Task: estimate the Boltzmann equation in r2SCAN+U result for iron(II) dithionate (No. 2) (remark: without scattering by spins).
Answer: lattice thermal conductivity anisotropy κ_max/κ_min at 300 K (r2SCAN+U) 1.57, lattice thermal conductivity along the least conductive direction at 300 K (r2SCAN+U) 1.67 W/(m K) and r2SCAN+U BTE lattice thermal conductivity κ_lat at 300 K, averaged over x, y and z 2.08 W/(m K)

Q: What does Boltzmann equation in r2SCAN+U give for TiMnCa2O6 (No. 14) (remark: without scattering by spins)?
A: The lattice thermal conductivity anisotropy κ_max/κ_min at 300 K (r2SCAN+U) is 1.11, the lattice thermal conductivity along the least conductive direction at 300 K (r2SCAN+U) is 6.76 W/(m K) and the r2SCAN+U BTE lattice thermal conductivity κ_lat at 300 K, averaged over x, y and z is 7.06 W/(m K).

Q: What does Boltzmann equation in r2SCAN+U give for TiMnPr2O6 (No. 14) (remark: without scattering by spins)?
A: The lattice thermal conductivity anisotropy κ_max/κ_min at 300 K (r2SCAN+U) is 1.35, the lattice thermal conductivity along the least conductive direction at 300 K (r2SCAN+U) is 3.35 W/(m K) and the r2SCAN+U BTE lattice thermal conductivity κ_lat at 300 K, averaged over x, y and z is 4.03 W/(m K).

Task: estimate the Boltzmann equation in r2SCAN+U result for BiCrO3 (Pnma) (remark: without scattering by spins).
Answer: lattice thermal conductivity anisotropy κ_max/κ_min at 300 K (r2SCAN+U) 1.14, lattice thermal conductivity along the least conductive direction at 300 K (r2SCAN+U) 1.76 W/(m K) and r2SCAN+U BTE lattice thermal conductivity κ_lat at 300 K, averaged over x, y and z 1.86 W/(m K)

Q: What does Boltzmann equation in r2SCAN+U give for La4Ni3O8 (I4/mmm) (remark: without scattering by spins)?
A: The lattice thermal conductivity anisotropy κ_max/κ_min at 300 K (r2SCAN+U) is 1.87, the lattice thermal conductivity along the least conductive direction at 300 K (r2SCAN+U) is 3.25 W/(m K) and the r2SCAN+U BTE lattice thermal conductivity κ_lat at 300 K, averaged over x, y and z is 5.14 W/(m K).

Q: What does Boltzmann equation in r2SCAN+U give for ScCrSbO6 (Cc) (remark: without scattering by spins)?
A: The lattice thermal conductivity anisotropy κ_max/κ_min at 300 K (r2SCAN+U) is 1.33, the lattice thermal conductivity along the least conductive direction at 300 K (r2SCAN+U) is 5.50 W/(m K) and the r2SCAN+U BTE lattice thermal conductivity κ_lat at 300 K, averaged over x, y and z is 6.54 W/(m K).

Q: What does Boltzmann equation in r2SCAN+U give for chromium(II) phosphate (No. 14) (remark: without scattering by spins)?
A: The lattice thermal conductivity anisotropy κ_max/κ_min at 300 K (r2SCAN+U) is 1.38, the lattice thermal conductivity along the least conductive direction at 300 K (r2SCAN+U) is 5.35 W/(m K) and the r2SCAN+U BTE lattice thermal conductivity κ_lat at 300 K, averaged over x, y and z is 6.03 W/(m K).

Task: estimate the Boltzmann equation in r2SCAN+U result for TiFe2Ba3O8 (No. 40) (remark: without scattering by spins).
Answer: lattice thermal conductivity anisotropy κ_max/κ_min at 300 K (r2SCAN+U) 1.32, lattice thermal conductivity along the least conductive direction at 300 K (r2SCAN+U) 2.24 W/(m K) and r2SCAN+U BTE lattice thermal conductivity κ_lat at 300 K, averaged over x, y and z 2.65 W/(m K)

Q: What does Boltzmann equation in r2SCAN+U give for NiAsO3 (P1) (remark: without scattering by spins)?
A: The lattice thermal conductivity anisotropy κ_max/κ_min at 300 K (r2SCAN+U) is 2.26, the lattice thermal conductivity along the least conductive direction at 300 K (r2SCAN+U) is 4.02 W/(m K) and the r2SCAN+U BTE lattice thermal conductivity κ_lat at 300 K, averaged over x, y and z is 6.56 W/(m K).

Q: What does Boltzmann equation in r2SCAN+U give for W2GaNiO8 (No. 7) (remark: without scattering by spins)?
A: The lattice thermal conductivity anisotropy κ_max/κ_min at 300 K (r2SCAN+U) is 1.53, the lattice thermal conductivity along the least conductive direction at 300 K (r2SCAN+U) is 5.10 W/(m K) and the r2SCAN+U BTE lattice thermal conductivity κ_lat at 300 K, averaged over x, y and z is 6.08 W/(m K).